DFT results

1. Au$_{2}$BrI [P$\bar{4}$2$_{1}$m], at 1 GPa: rVV10 lowest zone-center optical phonon frequency (negative if imaginary) 23.06 cm^-1
2. Mg$_{3}$STe$_{2}$ [P$\bar{3}$m1], -1% biaxial strain in the (10-10) plane: LDA+SOC strain energy 1.709 meV per atom, half-trace of the in-plane stress tensor (compression negative) -1.240 GPa